First-principles data

## Ba3In2As2P2 in Cm, under biaxial strain of -0.75% in the (001) plane
HSE06 results
calculated band gap: 0.75 eV

## TaCrAl6 in P4/mmm
r2SCAN results
remark: doubtful
incompressibility: 122 GPa

## Ba2LaTaO6 in R-3, [1-100] axis strained uniaxially by -0.75%
r2SCAN results
remark: doubtful
me*: 0.76 m_0

## InSbSSe2 in P3m1
rev-vdW-DF2 results
harmonic mean of the directional hole effective masses: 0.441 m_0
polycrystalline shear modulus in the Voigt-Reuss-Hill approximation: 15.28 GPa
Young's modulus E in the Hill approximation: 40.10 GPa
C11: 79.41 GPa
C12: 34.49 GPa

## C7H4BrNS in P2_1
r2SCAN+D3(BJ) results
remark: doubtful
harmonic mean of the directional hole effective masses: 3.976 m_0

## YCoNiAs2 in P4/nmm
MACE-MPA-0 (machine-learned potential) results
polycrystalline shear modulus in the Voigt-Reuss-Hill approximation: 47.81 GPa
Young's modulus E in the Hill approximation: 127.6 GPa
C11: 200.0 GPa
C12: 83.06 GPa
C13: 102.6 GPa
C33: 178.1 GPa

## WRu4Ag3 in I4/mmm
r2SCAN+rVV10 results
heat of formation: 0.55 eV/atom

## RuCo5Cu2 in Immm, +1.5% shear strain between [001] and [100]
MACE-MPA-0 (machine-learned potential) results
total energy per atom referenced to zero strain: 1.011 meV per atom
shear stress σs: 1.856 GPa

## Sr2Pd4As3 in I-4m2, at 6 GPa
r2SCAN results
dilatation ΔV/V: -5.481 %

## Mg2Hf2Mn in I4/mmm
r2SCAN results
density ρ: 7.773 g/cm³
mean NN distance: 2.850 angstrom
a: 3.109 angstrom
cell parameter along the c axis: 20.35 angstrom
mean Mn-site bond distance (CN = 12): 2.821 angstrom

## LaMnSbO6 in P312, under biaxial strain of -2% in the (0001) plane
PBEsol results
maximum spin magnetic moment on a single atom: 2.676 μB
E_MCA (positive: easy axis, negative: easy plane): -0.004 meV per atom
MCA energy density (+ easy axis, − easy plane): -0.053 MJ/m³
atomic orbital magnetic moment (most magnetic element): -0.021 μB
total energy per atom referenced to zero strain: 9.638 meV per atom
avg. in-plane stress (+ = tension): -5.810 GPa

## ordered Ge0.875Si0.125 in P-43m
MACE-MPA-0 (machine-learned potential) results
incompressibility: 75 GPa

## GeSSe in I2_12_12_1
LDA results
remark: doubtful: it includes the strain energy of another functional's geometry
heat of formation: -0.29 eV/atom

## Co4Pd5PtNi2 in P1, P1 order with 35% unlike pairs
PET-OMat-S (machine-learned potential) results
energy relative to the P1 ordering with 40% unlike pairs: 0.037 meV per atom

## Sn3HgS4 in P-43m
PET-OMAD-S (machine-learned potential) results
remark: doubtful: the cell is unstable against strain in DFT
C11: 41.15 GPa
C12: 47.21 GPa
C44: -57.88 GPa

## Hf6CrSn2 in P-62m, under biaxial strain of +3.6% in the (10-10) plane, other dimensions fixed
PBEsol results
spectral reflectance at 589 nm: 52.10 %
n(589 nm): 3.550
optical extinction coefficient at a wavelength of 589 nm: 2.991
n(193 nm): 1.600
optical extinction coefficient at a wavelength of 193 nm: 2.410